amorphous In-Ga-O with In:Ga = 2:1, O atom (bonded to 2 In and 1 Ga; 3.61 Å from the defect) at an O vacancy (charge 0; the missing O was bonded to 2 In and 2 Ga; nearest metals In at 1.8 Å, Ga at 1.8 Å, In at 2.1 Å, Ga at 2.3 Å and Ga at 3.7 Å) | DFT-r2SCAN (remark: not checked against measurements; a learned potential made the glass; with the core hole its sign may differ) | initial-state chemical shift of the O 1s binding energy from its mean in the defect-free film: -0.57 eV | initial-state O 1s core-level shift (CLS) from the same atom's binding energy in the pristine structure: -0.32 eV
glassy GeS2, one H2O molecule, at rest in the lowest-energy site of one cell, centered 2.49 Å from the nearest atom of the pristine glass, shortest contact O–Ge 1.94 Å | r²SCAN+rVV10 (remark: a learned potential made the glass) | highest harmonic vibrational wavenumber of the guest in the rigid glass: 3370 cm⁻¹ | 2nd highest harmonic frequency from the guest-only partial Hessian: 2580 cm⁻¹ | 3rd highest harmonic frequency of the guest (host atoms fixed): 1470 cm⁻¹ | 4th highest harmonic vibrational wavenumber of the guest in the rigid glass: 940 cm⁻¹ | 5th highest harmonic vibrational wavenumber of the guest in the rigid glass: 660 cm⁻¹ | 6th highest harmonic vibrational wavenumber of the guest in the rigid glass: 490 cm⁻¹
α-cristobalite SiO2(101) slab bearing 4.9 single silanols (≡Si-OH) per square nanometer of surface, band of the Hf-O stretch of OH bonded to Hf (the highest in wavenumber of 3 such; one mode per cell) at the reacting site after the step O-HfCl(OH)2* + H2O → O-Hf(OH)3* + HCl (earlier: HfCl4 binds at O-H and loses Cl as HCl, then H2O replaces the grafted group's Cl with OH, releasing HCl (twice)), 1.6 nm² surface cell | rev-vdW-DF2 (remark: such values missed their lab check in r2SCAN+rVV10; the product may have lower forms; less sure, as it couples to atoms that were held) | harmonic normal-mode frequency: 681 cm⁻¹
hydroxyl-covered α-Al2O3(0001) bearing 5.1 bridging and 5.1 terminal OH per nm², O atom (bonded to C, and to Al of the surface) of intact adsorbed acetic acid, θ = 0.73 nm⁻² | r²SCAN ΔSCF on r²SCAN+rVV10 geometries (remark: not checked against measurements; a bond of the surface opens) | O 1s XPS chemical shift referenced to the O atom bonded to C in the free AcOH molecule: 1.16 eV | ΔBE_initial(O 1s) vs. O bonded to C in AcOH(g): 2.43 eV | final-state effect on the O 1s core-electron binding energy shift from O bonded to C in gaseous AcOH: -1.27 eV
heavily germanium-doped AlN (P63mc, 6.25% of the aluminum replaced, 3.0×10²¹ dopant atoms/cm³), non-SOC calculation, ordered array of neutral impurities, host at its undoped r2SCAN lattice constants | DFT-r2SCAN (remark: not checked against measurements; its carriers are neither clearly free nor bound; the conduction band edge is ill-defined) | conduction band edge shift ΔE_c on doping (lowest split level): -1.209 eV | spectral weight of the lowest level formed by splitting of the conduction band edge E_c: 38 % | doping-induced shift of the second-lowest level of the split conduction band edge: 0.291 eV | spectral weight of the second-lowest level formed by splitting of the conduction band edge E_c: 57 %
S grain boundary diffusion along the Σ9 (114)[1-10] symmetric tilt boundary in fcc Ir | RPBE (remark: the same calculation in r2SCAN missed its lab check) | segregation energy, E_seg, with respect to the most stable bulk site in Ir (negative for attraction): -1.49 eV
a 4-atom Re cluster on Mo(110), lowest heaped or upright form | r²SCAN+rVV10 | smallest Re-Re separation within the cluster: 2.40 Å | d_min to surface Mo: 2.44 Å | net Bader charge of the cluster: -0.94 e | sum of the Hirshfeld spin moments of the cluster atoms: 0.0 μB | adhesion energy relative to the free cluster frozen in its supported geometry (positive = bound): 15.67 eV
gaseous InH(OiPr), name: hydrido(isopropoxo)indium | G0W0@ωB97X-D3(BJ)//ωB97X-D3(BJ) (remark: not checked against measurements) | binding energy of occupied level 7, counted from the highest, with levels of like energy grouped: 12.7 eV | binding energy of occupied level 8, counted from the highest, with levels of like energy grouped: 13.7 eV | binding energy of occupied level 9, counted from the highest, with levels of like energy grouped: 13.9 eV | binding energy of occupied level 10, counted from the highest, with levels of like energy grouped: 14.6 eV | binding energy of occupied level 11, counted from the highest, with levels of like energy grouped: 15.2 eV | binding energy of occupied level 12, counted from the highest, with levels of like energy grouped: 15.9 eV
a-InGaZnO4 (6.9 OH/nm²), band of the rock of SiH3 bonded to O (2 modes per cell) at the reacting site before the step O-H* + O-SiH3* → (O)2SiH2* + H2 (earlier: SiH3(NiPr2) binds at O-H and loses NiPr2 as HNiPr2), 1.2 nm² surface cell | DFT-PBEsol (remark: such values missed their lab check in r2SCAN+rVV10; one small patch, and a learned potential made the glass) | intensity-weighted average harmonic wavenumber: 694 cm⁻¹
reaction Co(Me-amd)2* → Co(CH3NC(CH3)NCH2)(Me-amd)* + H* on Co/Si-terminated CoSi(100) precovered with 5.1 CH3 per nm², 1.56 nm² cell, Me-amd: N,N'-dimethylacetamidinate | RPBE//rev-vdW-DF2 | E_a,app (from the gas-phase reactant): 1.78 eV
wurtzite-phase CdS (P6_3mc) with an Br concentration of 5.5×10²⁰ cm⁻³ (2.78% of the S sites), non-SOC calculation, ordered array of charge-neutral dopants, undoped r2SCAN+rVV10 cell parameters | TASK on r²SCAN geometries (remark: the same calculation in HSE06 missed its lab check) | E_F relative to the VB edge: 3.549 eV | absorption-edge blueshift: 0.910 eV | electron optical mass: 0.398 m_e | bare plasma energy: 1.39 eV
MgO(100) clean surface, reaction NH3 → NH2* + H* (dissociative adsorption), 1.41 nm² supercell | r²SCAN+rVV10 (remark: the saddle covers only part of the step; the saddle may be that of another motion) | ΔZPE‡ from the initial state of the path: 0.00 eV | ZPE contribution to the saddle-point energy relative to the separated reactants: 0.06 eV
Ru(10-10) surface carrying 4.4 adsorbed bromine atoms per nm², with no termination before adsorption, removal of one surface atom as Ru(g), 0.92 nm² supercell | RPBE//r²SCAN+rVV10 (remark: not checked against measurements; an upper bound; its electronic state is in doubt; r2SCAN+rVV10's magnetism here may be an artefact) | energy cost of removal at the easiest site found, with any ligands abstracted from the surface: 7.10 eV
ordered Hf0.5Zr0.5O2 in No. 7, tungsten–vacancy defect pair (W(Hf)–V(O)), polar orthorhombic phase, Hf and Zr in alternate (001) planes, charge +3, spin 1/2, on the O site with 2 Hf and 2 Zr at a mean 2.19 Å, about C1 symmetry, nucleus: W with 6 O at 1.81 to 2.13 Å, part of the defect and with the most spin | PBEsol on HSE06 geometries (remark: transition-metal guests' couplings missed their lab check; much of the isotropic part may be the PAW potential's error; the PAW potential made test molecules' isotropic parts too large; the orbital term is left out, and may be large; the isotropic part lacks core polarization) | isotropic hyperfine parameter a for ¹⁸³W: -85.0 MHz
gas-phase dissociative electron attachment e⁻ + Se(NH2)(OtBu) → Se(NH2)⁻ + OtBu | PBE0-D3(BJ)//ωB97X-D3(BJ) (remark: not checked against measurements) | thermodynamic threshold energy at 0 K: 0.90 eV
amorphous In-Ga-Zn oxide (In:Ga:Zn = 1:3:2), O atom (bonded to 2 Ga and 1 Zn; 2.73 Å from the defect) at interstitial H (charge -1; as a hydroxyl; nearest metals Ga at 2.4 Å, Zn at 2.4 Å, In at 2.7 Å, Ga at 3.0 Å and Ga at 3.0 Å) | DFT-r2SCAN (remark: not checked against measurements; a learned potential made the glass; metals trap two of the electrons, and in HSE06 such forms are almost never as stable as charge +1; without the cell's charged background, about 0.2 eV higher per unit of positive charge; with the core hole its sign may differ) | initial-state chemical shift of the O 1s binding energy from its mean in the defect-free film: 0.09 eV | initial-state O 1s core-level shift (CLS) from the same atom's binding energy in the pristine structure: 0.00 eV
elementary step Ti(CH3)Cl3* → TiCl3* + CH3* over the Al termination of Al3Ti(110) in the presence of preadsorbed carbon (10.7 atoms/nm²), supercell area of 1.4 nm² | optB88-vdW//rev-vdW-DF2 (remark: the same calculation in rev-vdW-DF2 missed its lab check on clean surfaces' barriers; the surface itself rearranges; the layer rearranges into a lower form than its reference; an adsorbed state may be short-lived; it may split as it lands; the layer has a lower arrangement that the search missed; counts from the reactant's rearranged layer; the top may be too high, as its layer is in a higher form than the reactant's; may include a further rebuilding of the surface) | E_TS − E_IS, with the adsorbed reactant as initial state: 0.57 eV
initially clean Ge(100)-p(2×2) with buckled dimers after adsorption of 9.4 S atoms per nm², removal of one surface atom as Ge(g), 1.28 nm² supercell | HSE06//r²SCAN+rVV10 (remark: not checked against measurements; a rebuilt layer, which a real surface needn't reach; an upper bound) | energy cost of removal at the easiest site found, with any ligands abstracted from the surface: 4.87 eV
MoC in P-6m2, Zr migration by the vacancy mechanism, on Mo's site, paired with a vacancy of Mo, rich limits set by the pure elements or spontaneous vacancies, ignoring other compounds | optB86b-vdW on r²SCAN geometries (remark: the same calculation in r2SCAN missed its lab check; diffusion in real samples may be far faster) | diffusion activation energy at the equilibrium vacancy concentration under Mo-rich conditions: 8.69 eV | diffusion activation energy at the equilibrium vacancy concentration under C-rich conditions: 8.24 eV
HfO2 (polar orthorhombic, No. 29) doped with La and Mo on 12.5% and 6.25% of the cation sites respectively, no applied stress, one SQS realization with cell contents Hf26La4Mo2O64 | r²SCAN+rVV10 | mean BEC of La: 4.36 e | mean BEC of Hf: 5.25 e | mean BEC of Mo: 6.04 e | mean BEC of O: -2.59 e
a-ZrO2-coated a-Al2O3, O atom (bonded to 3 Zr at 2.02 to 2.21 Å; 2.3 Å from the defect's centre; 0.7 Å into the amorphous ZrO2 from the interface) at an O vacancy (charge 0; 1.8 Å into the amorphous ZrO2 from the interface) in a stack | HSE06 ΔSCF (remark: atoms' shifts narrowly missed their lab check; one small model of the interface) | O 1s chemical shift from the average binding energy in the bulk-like region of the amorphous ZrO2 in the absence of the defect: 0.04 eV
Zr substituting for Al at the Σ3 (111)[1-10] symmetric tilt grain boundary in CsCl-type IrAl, one solute atom per 0.62 nm² | DFT-PBEsol (remark: not checked against measurements; the fracture surfaces are metastable) | Rice-Wang strengthening energy per solute atom (positive = strengthening, negative = embrittling), solute in its most stable site on either fracture surface: 0.90 eV
reaction Mo(N(CH3)2)2* → Mo(CH3NCH2)(N(CH3)2)* + H* on Mo/Si-terminated tetragonal MoSi2(110) | harmonic transition-state theory on optB88-vdW//rev-vdW-DF2 (remark: the same calculation in rev-vdW-DF2 missed its lab check on barriers; the barrier may be too low, as DFT didn't follow the whole path) | log10 of the rate constant of the forward reaction in s⁻¹ at 200 °C: 6.3 | log10 of the rate constant of the forward reaction in s⁻¹ at 300 °C: 7.4 | log10 of the rate constant of the forward reaction in s⁻¹ at 400 °C: 8.2 | log10 of the site-normalized backward rate constant in s⁻¹ at unit coverages, 300 °C: 6.9
initial complex formed between ReCl5 and HCOOH in the gas phase before protolytic cleavage to Re(HCOO)Cl4 and HCl, triplet state | ωB97X-D3(BJ) (ωB97X-V for some structures) | S − S(separated reactants) at 298 K and 1 bar: -158.0 J/(mol K)
heavily Zn-doped InAlP2 (P-4m2) with 6.25% substitution on the Al sublattice (6.8×10²⁰ cm⁻³), neutral dopants arranged periodically in an ordered alloy, fixed undoped r2SCAN cell, without spin-orbit interaction | DFT-r2SCAN (remark: the same calculation in HSE06 missed its lab check) | theoretical band gap change of the undoped host at the same hole concentration in a jellium background: 0.028 eV | m*_h,opt of the undoped host at matched carrier density with jellium compensation: 0.666 m_e | unscreened plasmon energy of the undoped host at matched hole density in a homogeneous neutralizing background: 1.19 eV
CaF2 in Fm-3m, V migration by the interstitial mechanism, path: the lowest for long-range travel, charge +2 | DFT-PBEsol (remark: depends on the cell's size; not checked against measurements) | activation barrier for hopping: 2.34 eV | ΔV_m (> 0 if the migration barrier rises under compression): 12.8 Å^3
clean ZnO(10-10) (wurtzite), reaction Sn(NMe2)4 → Sn(NMe2)3* + NMe2* (dissociative adsorption), 1.34 nm² supercell | HSE06-D3(BJ)//r²SCAN+rVV10 (remark: not checked against measurements; charge probably enters the slab's conduction band, so it's sensitive to the k-mesh and method) | reaction energy relative to the separated reactants: -2.93 eV
2H-WS2 (P63/mmc) substitutionally doped with tellurium to 7.7×10²⁰ cm⁻³ (2.08% of the sulfur sites), layered bulk, periodic dopants (q = 0), undoped r2SCAN+rVV10 cell, w/o SOC | HSE06 on r²SCAN+rVV10 geometries (remark: not checked against measurements) | E_V(doped) − E_V(undoped) with the host cores aligned: 0.010 eV | Bloch spectral weight of the VB edge: 99 % | projection of the VBM state onto Te: 0.7 % | change in CBM energy due to doping, with the host atom cores as reference: -0.032 eV | unfolded spectral weight of the conduction band minimum: 98 % | Te share of the CB edge: 2.1 %
amorphous 2:3:1 indium-gallium-zinc oxide, O atom (of a hydroxyl; neighbours Ga at 1.85 Å (which has 4 O), Zn at 2.11 Å (5 O); H at 0.980 Å; 0.98 Å from the defect) at interstitial H (charge -1; as a hydroxyl; nearest metals Ga at 2.3 Å, Zn at 2.5 Å, Zn at 2.8 Å, Ga at 2.9 Å and In at 2.9 Å) | r²SCAN ΔSCF (remark: a learned potential made the glass; it may ionize in a larger cell; metals trap two of the electrons, and in HSE06 such forms are almost never as stable as charge +1; without the cell's charged background, about 0.2 eV higher per unit of positive charge) | ΔBE(O 1s) relative to the O mean in the defect-free film: 1.21 eV
dangling bond on a germanium atom with two Ge and one O nearest neighbors, in the vicinity of the HfO2/Ge(001) interface, 0.4 Å into the Ge from interface 2, the lower (001) face of Ge against HfO2, total charge 0, reaction: Ge• + H2O → Ge-OH + H | r²SCAN+rVV10 (remark: one path at one site in one model; the start was held apart, and is no minimum; the released atom ends up bonded, not free; may include a change elsewhere in the stack; the path dips below its start; not checked against measurements) | initial-state energy relative to the isolated neutral dangling bond and gas-phase H2O: -0.30 eV
transition state in the aqueous cleavage of the Al-N bond of Al(OH)2(H2O)-NHAl(OH)2(H2O) (a cluster model of AlN) by water (helped by NH3), 3 further explicit waters, etchant at 1 mol/L, hydrolysis; at this point: Al-N breaks | ωB97M-V/SMD//B3LYP-D4 | Wiberg bond order (WBO) of the aluminum–nitrogen bond to the leaving group: 0.13 | IAO atomic charge at the Al centre: 1.49 e | partial charge on the leaving nitrogen from intrinsic atomic orbital analysis: -1.07 e
glassy Y2O3, reaction Y-O + NH3 → Y-NH2 + H-O of one molecule with one Y-O bond, reacting bond 2.33 Å, picked for a low product, attacked Y CN(O) = 7, leaving O CN(Y) = 4, angles to the bond 103°/132°/139° | r²SCAN on r²SCAN+rVV10 geometries (remark: not checked against measurements; a learned potential made the glass; other bonds change too; the search is unsure in glasses with a metal; includes a lasting rearrangement of the glass) | reactant complex energy with respect to the isolated molecule and the empty glass: 0.48 eV